First-principles data

transition-state theory on optB88-vdW//r²SCAN+rVV10 run on amorphous Si3N4 with 4.3 NH2 and 4.3 NH per nm², reaction [C5H7O2]* + WCl5 → Cl* + [C5H7O2]WCl4 at a full inhibitor layer of acetylacetone (enol) (bound by Hacac + NH2* → C5H7O2* + NH3; 3.4 per nm²), 1.16 nm² cell, gas at 10 Pa (remark: not checked against measurements; a higher saddle may lie on the way; from a constrained structure, not a true saddle; its edge-sharing tetrahedra may be unusually reactive; one patch of a glass that a learned potential made; the slab has a lower form; with estimated vibrations) finished: log10 of net reaction events per site per second at 250 °C, disregarding competing reactions = -26.7, log10 of net reaction events per site per second at 400 °C, disregarding competing reactions = -19.7, log10 of net reaction events per site per second at 550 °C, disregarding competing reactions = -16.4
transition-state theory on r²SCAN+rVV10 run on amorphous Al2O3 surface bearing 7.2 OH groups per nm², reaction [C2H5S]* + MoO2Cl2 → Cl* + [C2H5S]MoO2Cl at a full inhibitor layer of ethanethiol (bound by EtSH + OH* → C2H5S* + H2O; 4.5 per nm²), less one molecule per cell,, surface cell area 1.11 nm², p = 10 Pa (remark: not checked against measurements; one patch of a glass that a learned potential made; the slab has a lower form; with estimated vibrations) finished: log10 of net reaction events per site per second at 250 °C, disregarding competing reactions = 2.8, log10 of net reaction events per site per second at 400 °C, disregarding competing reactions = 1.8, log10 of net reaction events per site per second at 550 °C, disregarding competing reactions = 1.2
transition-state theory on rev-vdW-DF2//r²SCAN+rVV10 run on amorphous HfO2 surface bearing 6.7 OH groups per nm², reaction MeSH → SMe* + H* (by S-H scission; MeSH = methanethiol), surface cell area 1.19 nm², p = 10 Pa (remark: this method missed its lab check on sticking probabilities; one patch of a glass that a learned potential made; other bonds change too; the product can fall back, so it assumes a further step that takes 1 s; with estimated vibrations) finished: log10 of net reaction events per site per second at 150 °C, disregarding competing reactions = -6.3, log10 of net reaction events per site per second at 250 °C, disregarding competing reactions = -7.4, log10 of net reaction events per site per second at 350 °C, disregarding competing reactions = -8.2, log10 of net reaction events per site per second at 450 °C, disregarding competing reactions = -8.7
transition-state theory on optB88-vdW//r²SCAN+rVV10 run on bare W(110), reaction [C3H7O]* + Mo(CO)6 → [C3H7O]Mo(CO)5* + CO at a full inhibitor layer of isopropanol (bound by iPrOH → C3H7O* + ½ H2; 4.0 per nm²), 1.48 nm² cell, gas at 10 Pa (remark: not checked against measurements; from a constrained structure, not a true saddle; the top may be a constrained point on the way into the layer; with estimated vibrations) finished: log10 of net reaction events per site per second at 150 °C, disregarding competing reactions = -20.6, log10 of net reaction events per site per second at 250 °C, disregarding competing reactions = -17.1, log10 of net reaction events per site per second at 350 °C, disregarding competing reactions = -14.6
transition-state theory on r²SCAN+rVV10 run on clean (0001) surface of ruthenium, reaction HfCp(NMe2)3 → C11H22HfN3* + H* (by C-H scission; HfCp(NMe2)3 = (cyclopentadienyl)tris(dimethylamido)hafnium) at a full inhibitor layer of aniline (bound by aniline → C6H6N* + ½ H2; 1.9 per nm²), surface cell area 1.57 nm², p = 10 Pa (remark: not checked against measurements; assumes that the H is carried off; with estimated vibrations) finished: log10 of net reaction events per site per second at 150 °C, disregarding competing reactions = 1.9, log10 of net reaction events per site per second at 250 °C, disregarding competing reactions = 0.2, log10 of net reaction events per site per second at 350 °C, disregarding competing reactions = -0.9
transition-state theory on r²SCAN+rVV10 run on amorphous SiO2 surface bearing 4.1 OH groups per nm², reaction [C4H10O3P]* + Ru(PhEt)(Et-chd) → [C4H10O3P]Ru(PhEt)* + Et-chd (Ru(PhEt)(Et-chd) = (1-ethyl-1,4-cyclohexadiene)(ethylbenzene)ruthenium) at a full inhibitor layer of butylphosphonic acid (bound by BuPO3H2 + OH* → PC4H10O3* + H2O; 3.4 per nm²), less one molecule per cell,, surface cell area 1.45 nm², p = 10 Pa (remark: not checked against measurements; a spectator ligand has slipped on or left its metal; from a constrained structure, not a true saddle; one patch of a glass that a learned potential made; the constraint may raise the top; the products lie above the transition state; the separated products may be too high; the slab has a lower form; with estimated vibrations) finished: log10 of net reaction events per site per second at 150 °C, disregarding competing reactions = -24.8, log10 of net reaction events per site per second at 250 °C, disregarding competing reactions = -19.4, log10 of net reaction events per site per second at 350 °C, disregarding competing reactions = -16.3
transition-state theory on optB88-vdW//r²SCAN+rVV10 run on amorphous MoO3 with 4.1 OH per nm² (a model of molybdenum's native oxide), reaction O-H* + butanal → O-(butanal·H)*, 1.46 nm² cell, gas at 10 Pa (remark: r2SCAN+rVV10 missed its lab check on sticking probabilities; an upper limit; from a constrained structure, not a true saddle; one patch of a glass that a learned potential made; the product can fall back, so it assumes a further step that takes 1 s; with estimated vibrations) finished: log10 of net reaction events per site per second at 150 °C, disregarding competing reactions = -2.9, log10 of net reaction events per site per second at 250 °C, disregarding competing reactions = -5.1, log10 of net reaction events per site per second at 350 °C, disregarding competing reactions = -6.6, log10 of net reaction events per site per second at 450 °C, disregarding competing reactions = -7.7
transition-state theory on optB88-vdW//r²SCAN+rVV10 run on TiN (100), bare, reaction [C4H9S]* + WCl5 → Cl* + [C4H9S]WCl4 at a full inhibitor layer of butanethiol (bound by BuSH → C4H9S* + ½ H2; 5.6 per nm²), less one molecule per cell,, surface cell area 1.78 nm², p = 10 Pa (remark: not checked against measurements; from a constrained structure, not a true saddle; in the adsorbed product the ligand only bridges to the surface; its electronic state is in doubt; other bonds change too; the reference layer relaxed to a lower form; the top may be a constrained point on the way into the layer; with estimated vibrations) finished: log10 of net reaction events per site per second at 250 °C, disregarding competing reactions = -3.5, log10 of net reaction events per site per second at 400 °C, disregarding competing reactions = -3.0, log10 of net reaction events per site per second at 550 °C, disregarding competing reactions = -2.6
transition-state theory on r²SCAN+rVV10 run on bare Cu(111), reaction RuCp2 → C10H9Ru* + H* (by C-H scission; RuCp2 = bis(cyclopentadienyl)ruthenium) at a full inhibitor layer of 3-hexyne (bound by hexyne → C6H9* + ½ H2; 2.7 per nm²), less one molecule per cell,, 1.48 nm² cell, gas at 10 Pa (remark: not checked against measurements; an unconfirmed saddle; assumes that the H is carried off; the inhibitors move aside, over an unknown barrier; with estimated vibrations) finished: log10 of net reaction events per site per second at 150 °C, disregarding competing reactions = -4.0, log10 of net reaction events per site per second at 250 °C, disregarding competing reactions = -3.2, log10 of net reaction events per site per second at 350 °C, disregarding competing reactions = -2.6
transition-state theory on r²SCAN+rVV10 run on clean (110) surface of molybdenum, reaction MoCl5 → MoCl5* (between the inhibitors) at a full inhibitor layer of butanethiol (bound by BuSH → C4H9S* + ½ H2; 5.9 per nm²), less one molecule per cell,, surface cell area 1.54 nm², p = 10 Pa (remark: not checked against measurements; from a constrained structure, not a true saddle; the adsorbed precursor is ionized, so this holds only at about one per cell; the inhibitors move aside, over an unknown barrier; the top may be a constrained point on the way into the layer; with estimated vibrations) finished: log10 of net reaction events per site per second at 250 °C, disregarding competing reactions = 4.1, log10 of net reaction events per site per second at 400 °C, disregarding competing reactions = 4.1, log10 of net reaction events per site per second at 550 °C, disregarding competing reactions = 4.0
transition-state theory on rev-vdW-DF2//r²SCAN+rVV10 run on hydroxylated monoclinic ZrO2(-111), with 4.5 bridging OH per nm², reaction O-H* + Ru(EtCp)(NC4H4) → O-Ru(NC4H4)* + EtCpH (Ru(EtCp)(NC4H4) = (ethylcyclopentadienyl)(pyrrolyl)ruthenium), 1.33 nm² cell, gas at 10 Pa (remark: this method missed its lab check on sticking probabilities; a higher saddle may lie on the way; an upper limit; with estimated vibrations) finished: log10 of net reaction events per site per second at 150 °C, disregarding competing reactions = -11.9, log10 of net reaction events per site per second at 250 °C, disregarding competing reactions = -8.3, log10 of net reaction events per site per second at 350 °C, disregarding competing reactions = -6.6, log10 of net reaction events per site per second at 450 °C, disregarding competing reactions = -5.4
transition-state theory on optB88-vdW//r²SCAN+rVV10 run on Cu2O(100) with 5.6×10¹⁴ cm⁻² bridging OH (copper native oxide model), reaction Ru(EtCp)2 → C14H17Ru* + H* (by C-H scission, and then H2O leaves to the gas; Ru(EtCp)2 = bis(ethylcyclopentadienyl)ruthenium) at a full inhibitor layer of acetic acid (bound by AcOH + OH* → C2H3O2* + H2O; 5.6 per nm²), less one molecule per cell,, surface cell area 1.43 nm², p = 10 Pa (remark: not checked against measurements; with estimated vibrations) finished: log10 of net reaction events per site per second at 150 °C, disregarding competing reactions = -14.5, log10 of net reaction events per site per second at 250 °C, disregarding competing reactions = -11.5, log10 of net reaction events per site per second at 350 °C, disregarding competing reactions = -9.7
transition-state theory on rev-vdW-DF2//r²SCAN+rVV10 run on clean (0001) surface of cobalt, reaction Ru(EtCp)2 → C14H17Ru* + H* (by C-H scission; Ru(EtCp)2 = bis(ethylcyclopentadienyl)ruthenium) at a full inhibitor layer of acetic acid (bound by AcOH → C2H3O2* + ½ H2; 6.8 per nm²), less one molecule per cell,, surface cell area 1.47 nm², p = 10 Pa (remark: not checked against measurements; assumes that the H is carried off; with estimated vibrations) finished: log10 of net reaction events per site per second at 150 °C, disregarding competing reactions = -8.9, log10 of net reaction events per site per second at 250 °C, disregarding competing reactions = -7.4, log10 of net reaction events per site per second at 350 °C, disregarding competing reactions = -6.4
transition-state theory on ωB97M-V//r²SCAN+rVV10 run on amorphous Ta2O5 with 4.7 OH per nm², reaction HfCp2Me2 → Hf(C5H5)2Me* + Me* (HfCp2Me2 = bis(cyclopentadienyl)dimethylhafnium), 1.27 nm² cell, gas at 10 Pa (remark: r2SCAN+rVV10 missed its lab check on sticking probabilities; one patch of a glass that a learned potential made; the product can fall back, so it assumes a further step that takes 1 s; the slab has a lower form; with estimated vibrations) finished: log10 of net reaction events per site per second at 150 °C, disregarding competing reactions = 2.8, log10 of net reaction events per site per second at 250 °C, disregarding competing reactions = 0.7, log10 of net reaction events per site per second at 350 °C, disregarding competing reactions = -1.8, log10 of net reaction events per site per second at 450 °C, disregarding competing reactions = -3.7